A surface Ru atom (bonded to O and 9 Ru, and to N of the adsorbate; 1.0 Å below the adsorbate-free surface's top heavy atom) beside intact adsorbed NH2 on Ru(0001)-(2×2) with 0.25 ML of O in hcp sites (coverage 0.99 per nm²) was studied in RPBE ΔSCF on r²SCAN+rVV10 geometries, where its BE(Ru 3d5/2) relative to the Fermi edge with single-line experimental calibration equals 280.17 eV and its Ru 3d5/2 BE shift from the substrate signal equals 0.18 eV.